Relaxed structures from a DFT study of these cases:
- an O vacancy with 2 N in place of 2 O beside it near the interface of amorphous Al2O3 on amorphous SiO2
- an O vacancy near the interface of amorphous Al2O3 on amorphous SiO2

They can include metastable forms and reference structures, such as a clean host or a free molecule. Learned potentials proposed many of the starting structures, and made any amorphous part.

A periodic cell (Al52N2O145Si35, charge -3, net moment 1 μB), relaxed in r2SCAN:
234
Lattice="11 0 0 0 11 0 0 0 24.3453" pbc="T T T"
Al 2.263 8.764 0.034
Al 5.426 0.928 0.09
Al 2.53 2.766 0.105
O 4.112 8.901 0.142
O 0.986 1.958 0.218
Si 8.909 5.227 0.368
O 3.187 5.946 0.405
O 4.156 2.079 0.456
Al 5.913 4.967 0.562
O 1.781 10.249 0.744
Al 0.37 0.337 0.8
Al 10.595 2.904 0.823
O 6.129 6.663 0.831
O 7.622 4.448 1.026
O 8.173 8.413 0.967
Al 9.901 7.768 1.129
O 9.681 1.448 1.177
O 5.33 0.051 1.63
O 9.548 6.079 1.639
O 2.054 7.961 1.584
O 2.624 3.488 1.739
Al 4.508 9.493 1.829
O 5.443 4.112 2
Al 2.582 6.369 2.002
Al 4.216 2.927 2.122
O 10.995 3.617 2.361
O 10.649 8.664 2.352
Al 8.572 1.307 2.517
Al 7.491 9.127 2.55
O 0.532 0.061 2.608
O 5.797 8.518 2.568
Al 1.417 9.409 2.558
O 7.608 10.855 2.738
O 7.098 2.28 2.946
Al 7.171 4.14 2.865
O 1.276 5.573 2.907
Al 10.348 5.184 3.026
O 3.243 9.851 2.97
Al 5.951 0.86 3.178
Al 1.632 3.805 3.175
O 3.822 6.57 3.287
O 4.41 1.901 3.514
O 8.826 4.255 3.611
O 8.468 8.336 3.707
Al 5.495 7.081 3.78
O 9.586 1.612 3.923
O 6.509 5.538 3.861
Al 0.271 1.041 3.995
O 1.509 2.262 4.11
Al 10.33 8.198 4.115
O 3.072 4.102 4.334
O 10.185 6.413 4.309
O 1.099 8.709 4.278
O 5.475 10.82 4.54
Al 3.799 10.245 4.58
Al 3.164 2.286 4.928
Al 3.286 5.76 4.878
O 6.222 8.225 5.065
Al 9.202 2.847 5.165
O 0.135 0.054 5.445
O 2.813 0.406 5.38
Al 7.99 8.361 5.44
O 3.602 8.739 5.448
O 10.554 3.971 5.507
Al 9.329 5.516 5.59
O 4.864 6.334 5.584
Al 6.543 5.436 5.687
Al 1.925 8.211 5.736
O 9.788 8.777 5.76
O 7.985 3.996 5.939
O 2.1 6.514 5.894
O 7.918 6.58 6.004
O 7.826 10.137 6.004
Al 6.301 10.973 6.127
Al 9.54 10.63 6.207
Al 4.995 8.111 6.356
Al 1.518 0.086 6.529
O 6.424 1.616 6.465
O 9.355 1.591 6.503
O 3.409 2.572 6.595
O 5.781 4.418 6.927
O 10.277 5.853 7.106
O 5.319 9.843 7.111
Al 6.955 3.066 7.164
Al 0.052 4.26 7.158
O 1.617 9.379 7.156
O 1.123 1.423 7.628
O 1.632 4.254 7.886
O 9.826 10.69 7.986
Al 10.339 1.5 8.082
Al 2.587 2.687 8.072
O 10.151 3.313 8.354
Al 4.974 4.857 8.4
Al 9.956 6.928 8.455
O 8.592 8.151 8.623
O 3.565 6.004 8.715
O 7.429 3.265 8.805
Al 5.474 9.866 8.836
Al 1.718 8.873 8.89
O 4.264 3.402 9.002
Al 1.852 5.654 8.955
Al 8.654 9.875 9.015
N 0.729 7.236 9.085
O 7.061 10.688 9.094
O 6.008 6.066 9.171
O 8.79 5.812 9.275
O 3.519 8.764 9.291
Al 8.856 4.024 9.38
Al 4.596 7.243 9.49
Al 7.457 7.009 9.556
O 2.43 2.078 9.815
O 5.976 8.454 9.827
O 1.692 10.365 9.931
O 4.739 0.038 9.962
O 10.592 1.215 10.011
Al 6.464 0.601 10.596
Al 3.952 2.753 10.576
O 9.254 10.041 10.633
Al 1.299 1.028 10.659
Al 3.342 10.147 10.682
O 8.029 1.358 10.939
Si 9.417 0.576 11.03
O 9.482 3.973 11.011
Al 0.679 6.795 11.009
O 4.546 6.923 11.309
O 7.537 7.385 11.33
O 5.475 2.087 11.389
Al 1.512 4.159 11.363
O 1.982 7.873 11.394
O 10.16 7.401 11.478
Al 5.929 8.401 11.715
N 3.238 3.809 11.843
O 2.676 0.416 11.925
O 0.799 2.528 12.008
O 4.073 9.158 12.012
O 6.429 10.319 11.988
Si 3.371 7.681 12.152
Si 8.846 7.199 12.325
O 7.272 3.816 12.424
Si 8.837 4.203 12.445
O 10.088 0.721 12.512
O 1.046 5.543 12.49
Si 6.171 2.737 12.776
O 8.862 5.72 12.994
Si 10.705 2.076 13.159
O 6.036 7.989 13.425
Si 3.115 0.519 13.509
O 9.664 3.261 13.486
Si 3.488 3.512 13.455
O 8.659 8.264 13.535
Si 6.202 10.94 13.507
O 6.779 1.451 13.554
O 3.002 7.038 13.596
O 5.096 3.471 13.735
O 4.614 0.02 13.832
Si 1.87 5.896 13.871
O 2.98 2.05 13.984
Si 7.253 8.477 14.323
O 2.653 4.577 14.395
O 2.042 10.693 14.422
O 0.251 1.626 14.611
O 7.018 10.078 14.603
O 0.753 6.413 14.909
Si 1.022 0.47 15.421
O 7.371 7.695 15.718
O 10.988 10.45 16.128
Si 0.056 6.485 16.35
O 9.788 5.49 16.53
O 1.886 1.144 16.6
O 10.503 7.972 16.649
Si 6.97 7.714 17.261
Si 10.733 9.41 17.335
O 1.161 6.07 17.439
O 5.513 7.03 17.415
O 8.237 1.062 17.716
O 1.592 3.496 17.688
O 3.159 7.87 17.803
O 7.065 9.285 17.754
Si 8.954 5.416 17.925
Si 1.826 1.934 17.983
O 8.314 3.906 17.951
O 7.91 6.642 18.026
O 3.496 5.305 18.227
O 9.482 9.859 18.248
Si 1.909 4.951 18.311
Si 4.228 6.762 18.328
Si 8.01 10.516 18.326
O 0.969 9.291 18.357
Si 8.1 2.445 18.631
O 3.229 1.765 18.773
Si 2.417 8.84 18.849
O 0.688 1.253 18.942
O 3.348 10.147 18.954
O 6.576 2.316 19.191
O 9.947 5.752 19.151
Si 3.439 0.515 19.787
O 1.309 4.964 19.823
O 7.335 10.857 19.771
O 9.119 2.375 19.904
O 4.617 6.985 19.888
Si 6.389 1.103 20.267
O 2.332 8.047 20.258
O 4.882 0.618 20.412
Si 10.884 5.473 20.444
Si 0.736 0.981 20.562
O 2.261 0.538 20.91
Si 3.606 7.446 21.097
O 10.627 10.947 21.07
O 0.381 2.37 21.29
Si 9.841 2.874 21.287
O 9.97 4.461 21.307
O 0.215 6.653 21.444
O 6.771 1.711 21.684
O 4.326 8.682 21.845
O 3.326 6.216 22.075
O 9.948 8.734 22.055
Si 9.889 10.307 22.397
O 8.349 10.818 22.507
O 9.079 2.312 22.586
Si 0.158 7.781 22.594
Si 7.819 1.314 22.846
O 1.63 8.418 22.813
O 5.201 10.804 23.145
O 2.592 3.911 23.177
Si 5.065 9.229 23.151
O 6.487 8.453 23.284
O 5.097 4.74 23.422
Si 3.537 5.205 23.353
O 8.23 6.341 23.706
O 10.574 10.578 23.789
O 10.738 7.308 24.063
O 7.056 1.523 24.237
O 9.985 4.203 24.191
Si 7.202 7.467 24.332

A periodic cell (Al52N2O145Si35, charge -2), relaxed in r2SCAN:
234
Lattice="11 0 0 0 11 0 0 0 24.3453" pbc="T T T"
Al 2.232 8.84 0.025
Al 5.501 1.016 0.077
Al 2.549 2.821 0.087
O 4.051 9.047 0.134
O 0.994 2.022 0.196
Si 7.146 7.425 0.199
O 4.149 2.082 0.407
Si 8.947 5.236 0.425
O 3.319 6.022 0.478
Al 6.052 4.871 0.641
O 1.747 10.317 0.746
Al 0.346 0.411 0.806
Al 10.627 2.972 0.835
O 8.201 8.457 0.948
Al 9.937 7.833 1.069
O 9.707 1.523 1.21
O 7.743 4.379 1.151
O 6.267 6.554 1.293
O 9.6 6.156 1.631
O 2.064 8.022 1.576
O 5.392 0.23 1.667
O 2.654 3.472 1.754
Al 4.523 9.694 1.768
O 5.511 3.977 2.001
Al 2.652 6.461 2.032
Al 4.228 2.854 2.116
O 5.864 8.702 2.344
O 10.672 8.735 2.297
O 0.005 3.692 2.382
Al 7.571 9.231 2.512
Al 1.422 9.497 2.518
O 0.534 0.142 2.619
Al 8.639 1.372 2.576
O 7.672 10.926 2.791
O 1.35 5.624 2.874
O 3.252 9.983 2.907
Al 7.235 4.134 2.982
Al 10.427 5.29 2.999
O 7.186 2.315 3.108
Al 1.679 3.863 3.179
Al 5.708 7.024 3.217
Al 6.013 0.911 3.265
O 3.942 6.635 3.307
O 4.431 1.904 3.577
O 8.517 8.308 3.609
O 8.852 4.549 3.7
O 6.369 5.443 3.902
Al 0.311 1.093 4.031
O 9.634 1.685 3.978
O 1.54 2.327 4.124
Al 10.389 8.223 4.06
O 1.124 8.789 4.226
O 10.327 6.461 4.327
O 3.127 4.17 4.351
Al 3.769 10.364 4.519
O 5.495 10.791 4.579
O 6.247 8.058 4.728
Al 3.389 5.819 4.916
Al 3.171 2.361 4.96
Al 8.017 8.256 5.324
O 2.802 0.463 5.404
Al 9.197 2.693 5.368
Al 9.331 5.433 5.431
O 3.579 8.836 5.353
O 0.128 0.059 5.454
O 10.512 3.862 5.563
Al 6.476 5.406 5.702
Al 1.919 8.258 5.685
O 9.809 8.729 5.704
O 2.131 6.575 5.828
O 7.883 3.778 5.904
O 7.904 6.499 5.917
Al 5.018 8.11 5.949
O 7.827 10.009 5.94
O 4.83 6.357 5.967
Al 9.553 10.512 6.228
Al 6.316 10.817 6.185
Al 1.51 0.09 6.542
O 9.286 1.422 6.598
O 3.366 2.623 6.627
O 6.291 1.409 6.697
O 5.718 4.291 6.863
O 10.191 5.796 7.061
O 1.628 9.375 7.132
O 5.472 9.428 7.098
Al 6.851 2.945 7.189
Al 10.963 4.218 7.204
O 1.092 1.396 7.654
O 1.553 4.234 7.907
O 9.845 10.55 8.01
Al 10.319 1.396 8.145
Al 2.532 2.686 8.099
Al 4.858 4.869 8.258
O 10.079 3.221 8.367
Al 9.897 6.858 8.424
O 8.531 8.076 8.602
O 3.486 6.022 8.688
O 7.347 3.221 8.813
Al 5.431 9.738 8.839
Al 1.704 8.823 8.86
O 4.18 3.455 8.993
Al 1.787 5.633 8.96
O 5.927 6.106 8.984
Al 8.628 9.785 9.029
N 0.672 7.207 9.056
O 7.02 10.581 9.055
O 3.547 8.701 9.21
O 8.726 5.741 9.259
Al 8.786 3.95 9.388
Al 7.406 6.945 9.542
Al 4.525 7.15 9.595
O 2.421 2.031 9.821
O 5.93 8.363 9.853
O 1.701 10.308 9.908
O 4.716 10.972 9.907
O 10.58 1.122 10.026
Al 6.43 0.558 10.538
Al 3.921 2.775 10.56
Al 1.295 0.977 10.672
O 9.202 9.971 10.653
Al 3.33 10.111 10.674
O 8.004 1.303 10.869
Si 9.379 0.507 11.038
O 9.467 3.929 11.002
Al 0.643 6.76 10.997
O 5.436 2.059 11.338
O 7.498 7.312 11.322
O 1.988 7.81 11.334
Al 1.453 4.127 11.377
O 4.514 6.815 11.356
O 10.123 7.361 11.456
Al 5.93 8.378 11.73
N 3.188 3.799 11.835
O 2.648 0.354 11.925
O 0.762 2.474 12.004
O 4.067 9.09 11.97
O 6.401 10.287 11.952
Si 3.345 7.627 12.158
Si 8.817 7.149 12.316
O 7.243 3.787 12.363
Si 8.811 4.162 12.432
O 10.026 0.678 12.523
O 1.005 5.521 12.493
Si 6.136 2.715 12.727
O 8.841 5.675 12.988
Si 10.664 2.03 13.161
Si 3.458 3.497 13.443
O 6.02 7.973 13.434
Si 3.095 0.49 13.51
O 6.752 1.431 13.498
O 9.622 3.215 13.478
O 8.638 8.231 13.509
Si 6.184 10.918 13.474
O 2.947 7.031 13.604
O 5.071 3.455 13.69
O 4.596 10.981 13.8
Si 1.827 5.874 13.877
O 2.966 2.026 13.962
Si 7.248 8.468 14.32
O 2.624 4.557 14.388
O 2.031 10.677 14.44
O 0.23 1.596 14.606
O 7.02 10.074 14.565
O 0.717 6.415 14.903
Si 1.018 0.467 15.44
O 7.385 7.718 15.726
O 10.994 10.459 16.171
Si 0.046 6.499 16.356
O 9.771 5.512 16.515
O 1.891 1.17 16.595
O 10.511 7.986 16.68
Si 6.975 7.743 17.269
O 1.173 6.075 17.419
O 5.511 7.07 17.407
Si 10.738 9.418 17.378
O 8.253 1.078 17.73
O 1.61 3.514 17.698
O 3.157 7.894 17.83
O 7.074 9.312 17.763
O 8.297 3.924 17.928
Si 8.939 5.431 17.908
Si 1.841 1.952 17.984
O 7.903 6.662 18.035
O 3.514 5.333 18.234
Si 1.927 4.974 18.307
Si 4.241 6.791 18.334
O 9.488 9.871 18.29
Si 8.018 10.537 18.347
O 0.969 9.301 18.407
Si 8.104 2.471 18.625
O 3.247 1.784 18.774
O 0.707 1.266 18.947
Si 2.429 8.867 18.878
O 3.36 10.175 18.975
O 9.952 5.75 19.121
O 6.58 2.337 19.184
Si 3.453 0.546 19.801
O 1.329 5.01 19.819
O 7.337 10.886 19.792
O 9.131 2.437 19.896
O 4.655 7.016 19.893
Si 6.395 1.139 20.274
O 2.375 8.085 20.296
Si 10.895 5.52 20.412
O 4.888 0.657 20.451
Si 0.755 1.031 20.571
O 2.277 0.581 20.929
O 10.641 0.026 21.122
Si 3.671 7.506 21.104
O 0.413 2.442 21.265
Si 9.869 2.939 21.268
O 9.998 4.526 21.316
O 0.208 6.747 21.361
O 6.782 1.781 21.68
O 4.371 8.78 21.829
O 9.921 8.804 22.039
O 3.429 6.324 22.151
Si 9.876 10.367 22.418
Si 0.127 7.831 22.542
O 8.341 10.889 22.529
O 9.118 2.373 22.574
Si 7.841 1.403 22.834
O 1.584 8.475 22.825
O 2.714 4.015 23.217
Si 5.072 9.249 23.18
O 5.406 10.79 23.207
Si 3.658 5.305 23.414
O 5.24 4.896 23.491
O 6.315 8.246 23.468
O 8.067 6.27 23.835
O 10.527 10.594 23.841
O 10.662 7.286 23.977
O 7.097 1.675 24.229
O 10.033 4.263 24.188

A periodic cell (Al52N2O145Si35, charge +2), relaxed in HSE06:
234
Lattice="11 0 0 0 11 0 0 0 24.3453" pbc="T T T"
Al 5.442 1.118 0.065
Al 2.499 2.893 0.101
O 0.947 2.081 0.241
O 3.96 8.992 0.241
Si 7.053 7.53 0.286
O 3.08 6.129 0.417
O 4.127 2.226 0.463
Si 8.848 5.301 0.465
Al 5.976 4.926 0.639
O 2.169 10.639 0.608
Al 0.476 0.45 0.821
Al 10.527 2.988 0.833
O 9.697 1.501 1.244
O 7.63 4.482 1.228
O 6.02 6.651 1.235
Al 9.851 7.859 1.151
O 8.088 8.421 1.217
Al 3.71 10.33 1.491
O 1.827 8.185 1.565
O 5.172 0.309 1.691
O 9.505 6.168 1.708
O 2.577 3.555 1.778
Al 2.403 6.54 1.938
Al 4.175 2.988 2.143
O 5.41 4.182 2.112
O 10.888 3.688 2.418
O 10.512 8.642 2.522
O 0.541 0.012 2.57
Al 8.565 1.374 2.564
Al 7.452 9.205 2.789
Al 1.242 9.356 2.796
O 7.55 10.951 2.763
O 1.207 5.67 2.914
Al 7.115 4.223 3.043
Al 10.304 5.281 3.042
Al 5.418 6.902 2.966
O 5.88 8.553 3.014
O 7.126 2.372 3.065
O 3.034 10.082 3.089
Al 5.964 0.96 3.22
Al 1.535 3.849 3.166
O 3.661 6.663 3.267
O 4.401 2.06 3.625
O 8.747 4.493 3.802
Al 0.296 1.038 3.947
O 9.604 1.582 3.999
O 6.282 5.671 3.985
O 1.544 2.233 4.065
O 8.438 8.53 4.066
Al 10.219 8.128 4.246
O 2.836 4.228 4.393
O 10.216 6.398 4.409
O 0.982 8.679 4.42
Al 3.863 10.468 4.583
O 5.567 10.935 4.641
Al 3.062 5.9 4.805
Al 3.142 2.507 4.978
O 0.253 0.044 5.439
Al 9.393 2.648 5.398
Al 9.194 5.34 5.462
O 3.559 8.95 5.466
O 3.04 0.715 5.565
O 10.729 3.781 5.575
Al 7.818 8.299 5.712
Al 6.209 6.012 5.801
Al 1.889 8.51 5.863
O 4.363 5.871 5.978
O 7.964 6.508 5.974
O 1.993 6.764 6.138
O 6.071 7.824 6.089
O 9.913 8.6 6.118
O 7.938 10.117 6.132
Al 6.444 0.1 6.215
O 8.35 3.826 6.21
Al 9.666 10.601 6.317
Al 1.637 0.321 6.523
O 6.512 1.743 6.594
O 9.507 1.407 6.666
O 3.359 3.191 6.748
Al 4.666 8.599 6.756
O 10.24 5.835 7.016
O 6.037 4.653 7.14
Al 7.074 3.22 7.191
O 1.761 9.709 7.205
O 5.538 10.035 7.244
Al 10.812 4.22 7.255
Al 4.274 4.67 7.358
Al 10.215 7.489 7.505
O 1.233 1.59 7.667
Al 1.787 6.257 7.875
O 1.368 4.507 7.994
O 10.025 10.589 8.09
Al 10.491 1.379 8.237
Al 2.348 2.977 8.249
O 3.92 8.635 8.417
O 10.108 3.127 8.504
O 3.389 5.883 8.553
N 0.74 7.665 8.587
O 8.874 8.025 8.584
Al 2.259 9.16 8.888
Al 5.63 9.463 8.94
O 7.34 3.09 8.992
O 4.206 3.669 9.096
O 8.488 5.427 9.099
Al 8.886 9.708 9.055
O 7.276 10.197 9.308
Al 7.779 6.911 9.44
Al 8.91 3.87 9.538
O 6.205 7.793 9.6
O 5.055 10.989 9.681
Al 5.848 3.594 9.807
O 1.777 2.698 9.948
O 2.422 10.708 9.891
O 10.906 0.948 10.144
Al 3.86 5.317 10.196
Al 0.135 8.086 10.327
Al 6.663 0.493 10.447
O 5.634 5.203 10.538
O 9.923 9.612 10.555
Al 1.651 1.092 10.715
O 1.834 8.36 10.7
O 8.394 0.862 10.791
O 5.927 2.253 11.002
Al 4.009 10.727 11.032
Si 9.804 0.191 11.101
O 10.094 3.948 11.07
O 7.785 6.812 11.219
O 3.975 6.877 11.157
Al 0.992 3.617 11.263
Al 5.88 6.966 11.261
O 10.368 7.137 11.5
N 2.812 4.389 11.719
Si 2.996 8.024 11.797
O 5.879 10.838 11.906
O 3.093 0.949 11.957
O 7.672 3.737 11.999
O 3.829 9.327 11.991
O 1.554 5.142 12.194
O 0.857 2.185 12.305
Si 9.001 6.955 12.306
Si 6.413 2.829 12.47
Si 9.178 4.079 12.472
O 10.185 0.334 12.658
O 5.992 7.706 12.842
O 5.223 3.782 13.027
O 9.178 5.537 13.096
O 2.292 7.494 13.151
Si 3.635 3.934 13.269
O 8.561 8.106 13.33
Si 10.694 1.706 13.381
Si 6.096 0.163 13.467
O 6.83 1.643 13.47
O 9.668 2.944 13.469
Si 3.225 1 13.615
Si 1.876 6.047 13.666
Si 7.028 8.341 13.893
O 3.101 2.583 13.955
O 4.639 0.43 14.103
O 6.893 9.963 14.139
O 3.143 5.179 14.179
O 2.091 0.108 14.299
O 0.604 6.074 14.596
O 0.039 1.437 14.903
O 6.904 7.652 15.325
Si 1.115 0.423 15.57
Si 0.044 6.277 16.135
O 0.413 10.114 16.111
O 9.827 5.254 16.38
O 10.508 7.778 16.371
O 1.941 1.174 16.696
Si 6.86 7.714 16.935
O 1.284 5.965 17.088
Si 10.774 9.13 17.224
O 5.452 7.08 17.374
O 7.084 9.284 17.378
O 7.887 6.612 17.508
O 8.238 1.035 17.551
Si 8.887 5.375 17.715
O 1.667 3.5 17.751
O 8.238 3.879 17.884
O 3.158 7.969 17.904
O 9.487 9.786 17.905
Si 1.921 1.962 18.098
Si 8.033 10.452 18.064
Si 1.923 5.016 18.227
O 3.496 5.397 18.279
Si 4.233 6.848 18.367
Si 8.087 2.384 18.523
O 0.757 8.847 18.451
O 3.356 1.805 18.82
O 9.818 5.92 18.926
Si 2.272 8.805 18.951
O 2.881 10.276 19.046
O 0.82 1.287 19.102
O 6.598 2.159 19.142
O 7.428 10.684 19.562
O 1.178 5.199 19.651
Si 3.445 0.548 19.843
O 9.151 2.314 19.764
O 4.685 7.078 19.913
Si 6.443 0.866 20.122
O 4.957 0.288 20.223
Si 10.726 5.631 20.24
O 2.354 8.056 20.375
Si 0.876 1.156 20.741
O 9.812 4.565 21.027
O 2.44 0.856 21.099
Si 9.766 2.982 21.119
Si 3.68 7.501 21.121
O 0.318 2.55 21.313
O 10.921 0.058 21.42
O 0.005 6.74 21.35
O 6.766 1.372 21.595
O 4.333 8.731 21.95
O 3.385 6.286 22.103
O 9.874 8.855 22.114
O 8.915 2.559 22.421
Si 10.99 7.77 22.571
Si 10.043 10.369 22.602
O 8.588 0.015 22.822
Si 7.825 1.43 22.789
O 1.456 8.387 22.876
O 2.572 4.057 23.224
Si 4.966 9.291 23.293
O 5.114 10.862 23.303
Si 3.516 5.342 23.403
O 5.074 4.891 23.568
O 6.335 8.479 23.598
O 7.927 6.342 23.927
O 10.484 7.261 24.026
O 7.015 1.762 24.149
O 10.746 10.334 24.066
O 9.891 4.283 24.232
Al 2.135 8.938 24.318

A periodic cell (Al52N2O145Si35, charge +1, net moment 1 μB), relaxed in HSE06:
234
Lattice="11 0 0 0 11 0 0 0 24.3453" pbc="T T T"
Al 2.126 8.835 0.035
Al 5.426 1.041 0.112
Al 2.454 2.816 0.132
O 0.906 1.994 0.299
Si 7.009 7.417 0.341
O 3.946 8.911 0.3
O 3.003 6.057 0.417
O 4.08 2.131 0.485
Si 8.783 5.173 0.509
Al 5.892 4.809 0.654
O 2.142 10.539 0.665
Al 0.46 0.351 0.866
Al 10.469 2.868 0.9
O 7.548 4.372 1.243
Al 9.789 7.732 1.214
O 9.638 1.386 1.302
O 5.951 6.531 1.251
O 8.031 8.293 1.297
O 1.759 8.058 1.6
Al 3.672 10.233 1.565
O 5.125 0.226 1.734
O 9.473 6.036 1.734
O 2.522 3.442 1.824
Al 2.326 6.402 1.966
O 5.327 4.063 2.123
Al 4.113 2.851 2.192
O 10.811 3.551 2.487
Al 8.497 1.247 2.618
O 10.444 8.472 2.609
O 0.468 10.851 2.601
O 7.498 10.812 2.847
O 1.14 5.525 2.941
Al 7.399 9.061 2.89
Al 1.16 9.195 2.857
O 7.046 2.25 3.029
Al 5.341 6.759 2.986
Al 7.031 4.098 3.064
Al 10.23 5.144 3.102
O 5.826 8.397 3.059
O 2.965 9.907 3.138
Al 1.458 3.689 3.216
Al 5.901 0.842 3.302
O 3.586 6.5 3.289
O 4.333 1.922 3.678
O 8.641 4.403 3.813
Al 0.204 0.855 3.998
O 6.181 5.535 3.998
O 9.53 1.438 4.054
O 1.47 2.043 4.083
O 8.38 8.355 4.159
O 2.745 4.038 4.448
Al 10.155 7.948 4.353
O 10.172 6.213 4.508
O 0.918 8.52 4.484
Al 3.776 10.249 4.649
O 5.465 10.684 4.607
Al 3.009 5.71 4.832
Al 3.056 2.311 5.02
Al 9.346 2.381 5.532
Al 9.075 5.152 5.499
O 0.12 10.845 5.474
O 2.927 0.508 5.607
O 10.659 3.569 5.632
O 3.528 8.769 5.581
Al 6.1 5.861 5.827
Al 7.752 8.096 5.821
Al 1.859 8.293 5.899
O 6.594 1.589 6.01
O 4.299 5.641 5.998
O 7.837 6.312 5.955
O 1.903 6.549 6.095
Al 6.415 10.911 6.114
O 7.859 9.898 6.185
O 8.355 3.618 6.296
O 5.995 7.683 6.295
O 9.81 8.358 6.272
Al 9.591 10.318 6.487
Al 1.511 0.079 6.554
O 9.415 1.134 6.791
O 3.309 2.977 6.827
Al 6.958 2.897 7.026
O 6.038 4.414 7.039
Al 4.611 8.525 6.969
O 9.965 5.647 7.176
O 1.543 9.454 7.219
Al 10.604 4.053 7.307
O 5.412 10.076 7.286
Al 4.277 4.461 7.425
O 1.102 1.36 7.681
Al 10.068 7.294 7.745
Al 1.744 6.031 7.811
O 1.229 4.335 7.887
Al 2.097 2.799 8.13
Al 10.382 1.129 8.339
O 10.002 10.281 8.255
O 3.694 8.501 8.442
O 3.309 5.75 8.496
O 10.075 2.922 8.567
O 6.968 2.486 8.733
N 0.699 7.274 8.713
O 8.652 7.779 8.781
Al 2.062 8.941 8.905
Al 5.892 9.949 8.972
O 7.44 10.759 9.039
O 4.547 3.796 9.112
Al 8.733 9.579 9.326
Al 6.305 3.97 9.501
O 8.072 4.794 9.543
Al 7.49 6.577 9.643
O 5.903 5.742 9.735
O 5.095 0.319 9.764
O 6.286 8.434 9.774
O 2.247 10.641 9.755
O 1.827 2.692 9.89
Al 9.09 3.425 9.908
Al 4.163 5.393 10.021
Al 6.78 1.204 10.136
O 10.857 0.892 10.205
O 8.589 1.802 10.555
Al 0.596 7.096 10.575
Al 1.542 1.121 10.69
O 1.99 8.182 10.677
Al 3.773 10.725 10.666
O 9.168 10.093 10.927
O 6.163 2.872 11.031
O 10.297 4.109 11.131
Si 9.537 0.605 11.184
Al 1.295 3.851 11.232
O 10.148 7.654 11.234
O 4.288 6.848 11.272
N 3.174 4.341 11.388
O 7.607 7.03 11.376
Al 5.877 7.902 11.404
O 4.164 9.279 11.538
O 6.81 0.295 11.706
Si 3.22 8.001 11.718
O 2.956 0.788 11.823
O 1.159 5.769 11.854
O 1.004 2.371 12.255
O 7.957 4.058 12.336
Si 8.968 7.342 12.261
Si 6.562 3.297 12.551
Si 9.477 4.465 12.575
O 9.9 0.968 12.712
Si 3.803 4.073 13.01
O 9.444 5.982 13.011
O 6.051 8.374 13.036
O 5.4 4.321 13.074
O 2.508 7.65 13.122
Si 6.456 0.504 13.237
Si 3.435 1.013 13.398
Si 10.846 2.087 13.4
Si 1.768 6.23 13.391
O 8.654 8.434 13.379
O 4.86 0.333 13.519
O 6.762 2.081 13.582
O 3.498 2.61 13.614
O 10.169 3.528 13.67
O 2.881 5.131 13.815
Si 7.207 8.836 14.03
O 7.199 10.458 14.22
O 2.415 0.245 14.364
O 0.66 6.356 14.521
O 0.294 1.576 14.829
O 7.048 8.044 15.409
Si 1.33 0.557 15.534
Si 0.092 6.461 16.053
O 0.585 10.251 16.058
O 9.858 5.449 16.326
O 10.559 7.955 16.346
O 2.054 1.285 16.743
O 1.304 6.081 17.026
Si 6.923 7.916 17.002
Si 10.865 9.313 17.167
O 5.506 7.257 17.396
O 8.249 1.213 17.538
O 7.929 6.766 17.517
O 7.13 9.448 17.545
O 1.701 3.612 17.743
Si 8.938 5.528 17.677
O 9.575 10.02 17.805
O 8.28 4.033 17.859
O 3.193 8.098 17.931
Si 1.972 2.086 18.129
Si 8.118 10.642 18.088
Si 1.951 5.143 18.166
O 3.53 5.516 18.187
Si 4.267 6.96 18.354
O 0.788 8.984 18.437
Si 8.108 2.547 18.516
O 3.394 1.933 18.878
O 9.862 6.022 18.913
Si 2.286 8.905 18.982
O 0.865 1.422 19.136
O 2.881 10.378 19.116
O 6.629 2.321 19.168
O 1.23 5.332 19.608
O 7.566 10.893 19.609
O 9.181 2.439 19.744
Si 3.483 0.654 19.873
O 4.663 7.091 19.929
Si 6.479 1.004 20.121
O 5.014 0.356 20.153
Si 10.77 5.716 20.219
O 2.348 8.108 20.384
Si 0.908 1.22 20.768
O 9.881 4.634 21.012
O 2.484 0.971 21.137
Si 9.76 3.06 21.133
Si 3.639 7.476 21.137
O 10.991 0.049 21.382
O 0.278 2.557 21.402
O 0.018 6.799 21.357
O 6.686 1.468 21.629
O 4.308 8.663 22.013
O 3.322 6.231 22.091
O 9.857 8.891 22.101
O 8.818 2.682 22.388
Si 10.952 7.8 22.601
Si 10.056 10.412 22.558
O 8.622 0.12 22.72
Si 7.792 1.496 22.782
O 1.435 8.367 22.919
O 2.52 3.98 23.247
O 5.135 10.777 23.344
Si 3.45 5.28 23.398
Si 4.955 9.211 23.352
O 5.01 4.831 23.567
O 6.316 8.381 23.648
O 7.9 6.246 23.972
O 10.419 7.281 24.041
O 10.722 10.355 24.027
O 6.987 1.727 24.166
O 9.846 4.166 24.292
